First-principles data

| Formula | Space group | Case | Method | Remark | Result |
|---|---|---|---|---|---|
| Pd2SeTe | P-6m2 | (11-20) surface, 4.1 Å film | DFT-PBE | - | mean density of states in a window of roughly ±0.2 eV centred on EF 1.185 states/eV per atom |
| Mn (001) surface | No. 225 | 13.8 Å slab | DFT-r2SCAN | doubtful | mean density of states in a window of roughly ±0.2 eV centred on EF 1.451 states/eV per atom |
| RhAsI | P3m1 | sheet, 1 layer | DFT-r2SCAN | - | mean density of states in a window of roughly ±0.2 eV centred on EF 0.644 states/eV per atom |
| Mo1 Ni1 Si1 | No. 216 | - | DFT-PBE | - | mean density of states in a window of roughly ±0.2 eV centred on EF 0.896 states/eV per atom; average band velocity magnitude at EF 1.964 10⁵ m/s; DOS spin polarization near EF 25.35 %; maximum site-projected spin moment 0.897 μ_B |
| C1 Ti2 (001) surface | No. 227 | 4.3 Å slab | DFT-PBE | - | mean density of states in a window of roughly ±0.2 eV centred on EF 0.622 states/eV per atom |
| WMoGe2Si2 | Amm2 | (010) surface, 4.6 Å film | revPBE | - | mean density of states in a window of roughly ±0.2 eV centred on EF 0.691 states/eV per atom |
| B20 MnSi (001) surface | - | 4.5 Å slab | DFT (LDA) | - | mean density of states in a window of roughly ±0.2 eV centred on EF 0.741 states/eV per atom; DOS spin polarization near EF -29.17 %; maximum site-projected spin moment 2.518 μ_B |
| PtNiGe2 | Pmc21 | - | DFT-PBE | - | mean density of states in a window of roughly ±0.2 eV centred on EF 0.285 states/eV per atom |
| Si1 Ti1 | - | (010)-cut slab, film thickness ~7 Å | DFT-r2SCAN | - | mean density of states in a window of roughly ±0.2 eV centred on EF 0.600 states/eV per atom |
| Al1 Cu1 (110) surface | No. 123 | 7.9 Å slab | RPBE+D3 | - | mean density of states in a window of roughly ±0.2 eV centred on EF 0.468 states/eV per atom |
| Hf2Ag | I4/mmm | (001) surface, 11.8 Å film | DFT-PBEsol | - | mean density of states in a window of roughly ±0.2 eV centred on EF 1.435 states/eV per atom |
| Hf1 N1 P1 Pb1 | No. 160 | - | DFT (LDA) | - | mean density of states in a window of roughly ±0.2 eV centred on EF 0.313 states/eV per atom; average band velocity magnitude at EF 4.230 10⁵ m/s |